* BaNiIn4 in Pmma: r²SCAN plasma frequency 3.73 eV, rms Fermi velocity 6.24 ×10⁵ m/s, resistivity times mean free path 23.4 ×10⁻¹⁶ Ω m², lowest plasma frequency 3.44 eV, highest plasma frequency 3.97 eV, resistivity times mean free path along best axis 21.7 ×10⁻¹⁶ Ω m²
* Cs2Al(NO3)5 in P3121: r²SCAN energy above hull 0.0 meV/atom, cohesive energy 4.04 eV/atom, density 2.85 g/cm³; vs measured: density = 2.69 g/cm³ (single crystal)
* Zr2Ag2Al in Cmmm: r²SCAN interband ε2 (0.5 eV) 63, interband ε2 (0.75 eV) 36, interband ε2 (1 eV) 31, interband ε2 (1.25 eV) 30, interband ε2 (1.5 eV) 26, interband ε2 (2 eV) 21
* Mg2WIr5B2 in P4/mbm, 193Ir Mössbauer spectrum: r²SCAN mean isomer shift against Ir metal 0.05 mm/s
* NiPd2Pt9 in P4/mmm: r²SCAN energy of formation -0.05 eV/atom
* Ca3Au7Sn2Ge2 in Imm2: r²SCAN states at the Fermi level per eV per atom of its element (Ca 3d) 0.32, states at the Fermi level per eV per atom of its element (Au 5d) 0.097, states at the Fermi level per eV per atom of its element (Sn 5s) 0.080, states at the Fermi level per eV per atom of its element (Sn 5p) 0.38, states at the Fermi level per eV per atom of its element (Ge 4s) 0.046, states at the Fermi level per eV per atom of its element (Ge 4p) 0.43
* BaTeS3 in Pna21: r2SCAN+rVV10 energy of formation -1.08 eV/atom
* CaMgNi in P-62m: r²SCAN nearest neighbours (Mg–Ni) 2.71 Å, nearest neighbours (Ca–Ni) 3.00 Å